ZrPt8 (I4/mmm), (110) surface, 11.9 Å film / DFT-r2SCAN / work function: 5.4 eV